Simulation summary

DFT-LDA run on Cu₂Al₃ in P3̄m1, no. 164, Ge_Al center (11-fold site), under +1.6% of biaxial strain in the (0001) plane, 1 in 27 (remark: doubtful: it includes the strain energy of another functional's geometry) finished: substitution energy = 0.83 eV
rev-vdW-DF2 run on CdSnGe₂Te₂ in R3m, no. 160, Sn_Te× center (next to 3 Cd), 24-atom cell finished: density of states within about 0.4 eV of the Fermi level = 0.271 states/eV per atom